DFT results

SnNiMg14 in Amm2, neutral magnesium vacancy (V_Mg) (site 4 of 7), 32-atom simulation cell by LAK -> density of electronic states g(E) within roughly 0.4 eV on either side of the Fermi level 0.369 states/eV per atom
PdPtSb2 in P-3m1 by HSE06 -> density of electronic states g(E) within roughly 0.4 eV on either side of the Fermi level 0.393 states/eV per atom
AlRh7 in Fm-3m, neutral rhodium vacancy (V_Rh) (next to 2 Al and 10 Rh), 32-atom simulation cell by LAK -> density of electronic states g(E) within roughly 0.4 eV on either side of the Fermi level 0.969 states/eV per atom
Y21Se12Cl2 in P1, close pair by HSE06 -> density of electronic states g(E) within roughly 0.4 eV on either side of the Fermi level 0.562 states/eV per atom
MnB2 in P6/mmm by HISS -> density of electronic states g(E) within roughly 0.4 eV on either side of the Fermi level 0.050 states/eV per atom, largest atomic spin magnetic moment 3.463 μ_B; vs lab value: ordered moment 2.6 μB (for Mn, 77 K)
Pd2PtGe4 in R-3m, gold substituting for platinum (Au_Pt), substituted fraction x = 1/4 by GGA-PBEsol -> density of electronic states g(E) within roughly 0.4 eV on either side of the Fermi level 0.346 states/eV per atom
Ta5HfC6 in P-3m1, neutral hafnium vacancy (V_Hf), 48-atom simulation cell by HSE06 -> density of electronic states g(E) within roughly 0.4 eV on either side of the Fermi level 0.242 states/eV per atom
Al3Zn5La2 in C222, silicon substituting for aluminum (Si_Al) (5-fold site), substituted fraction x = 1/9 by HSE06 -> density of electronic states g(E) within roughly 0.4 eV on either side of the Fermi level 0.336 states/eV per atom
Ca2PdZn4Si3 in P-4m2, In substituting for Zn (site 1 of 3), 1 in 12 by HSE06 -> density of electronic states g(E) within roughly 0.4 eV on either side of the Fermi level 0.252 states/eV per atom
FeBa3N3 in P63/m, carbon substituting for nitrogen (C_N), substituted fraction x = 1/12 by HSE06 -> density of electronic states g(E) within roughly 0.4 eV on either side of the Fermi level 0.119 states/eV per atom, spin polarisation of the electronic states near the Fermi level -28.83 %, net spin magnetization integrated over the cell 0.991 μ_B, largest atomic spin magnetic moment 1.834 μ_B
Sc2Ru3In in Cmmm, neutral Sc vacancy, 24-atom cell by r²SCAN -> density of electronic states g(E) within roughly 0.4 eV on either side of the Fermi level 0.748 states/eV per atom
Sc2HfNiCu2Al3 in Cm, neutral Al vacancy (site 2 of 2), 27-atom cell by r²SCAN -> density of electronic states g(E) within roughly 0.4 eV on either side of the Fermi level 0.569 states/eV per atom